First-principles data

With DFT-r2SCAN, we obtain for tetragonal La2Cu3ZnAl4 in P-4m2 a (ρλ)_max (worst transport axis) of 21.2 ×10⁻¹⁶ Ω m². Calculations on triclinic C14H14CuN2O6 in P-1 with r2SCAN+rVV10 yield a VBM offset between the two spin channels of 0.38 eV and an energy separation between the spin-up and spin-down conduction band minima of 0.94 eV. With r2SCAN+U, we obtain for monoclinic MnZrO4 in P2/c a largest sphere-integrated spin magnetic moment of 2.53 μB. With DFT-r2SCAN, we obtain for orthorhombic Y3Mg4Au4 in Immm a compression modulus of 73 GPa. Calculations on monoclinic K2ZrBr4Cl2 in C2/m with r2SCAN+rVV10 yield a ⟨q_Bader⟩(K) of 0.88 e, a ⟨q_Bader⟩(Zr) of 2.34 e, a ⟨q_Bader⟩(Br) of -0.67 e and a ⟨q_Bader⟩(Cl) of -0.71 e. With DFT-r2SCAN, we obtain for orthorhombic Sc5Zr3 in Pmn21 a Sc–Zr nearest-neighbor distance of 3.16 Å, a minimum Zr–Zr interatomic distance of 3.16 Å and a minimum Sc–Sc interatomic distance of 3.17 Å. Calculations on orthorhombic Ti4MnPt5 in Pmmm with DFT-r2SCAN yield a Ti–Pt nearest-neighbor distance of 2.75 Å and a Mn–Pt nearest-neighbor distance of 2.76 Å. Calculations on Sr2US4 in Pbam with DFT-HSE06 yield a theoretical energy gap of 2.5 eV.